Calculations on a sulfur-for-oxygen substitution (site 3 of 4) in mullite-type Bi2Fe4O9 (substituted fraction x = 1/18) with DFT (PBEsol) (remark: not the ground state; doubtful: the moment doesn't fit the electron count, so bands are partly filled on this k-mesh) yield a density of states within about 0.4 eV of the Fermi level of 0.594 states/eV per atom, a spin polarisation near the Fermi level of -45.27 %, a net spin moment of the cell of 29.03 μB and a largest spin moment on one atom of 3.611 μB.

Calculations on a 2D sheet of GeBi2S4 (R-3m, rhombohedral) (1L) with r2SCAN+rVV10 yield an ionization energy of 6.24 eV.

Calculations on YScNi2Zn (Imm2, orthorhombic) with MACE-MPA-0 (machine-learned potential) yield a shear modulus (Hill average) of 32.70 GPa, a Young's modulus (Hill average) of 87.55 GPa, a Poisson's ratio (Hill average) of 0.339, a longitudinal speed of sound in a polycrystal of 4.713 km/s, a transverse speed of sound in a polycrystal of 2.327 km/s and an elastic Debye temperature of 300.1 K.

Calculations on the (010) surface of NbCoB2 (Pnma) (6.3 Å film) with DFT (PBEsol) yield a work function of 4.59 eV.